DFT results

Formula  Symmetry  Theory  Result
Y4Hf3O12  P-1, triclinic  r²SCAN  bulk modulus B_0 175 GPa
Ca3GaAs3  Pnma, orthorhombic  r²SCAN  VB1–VB2 splitting 0.00 eV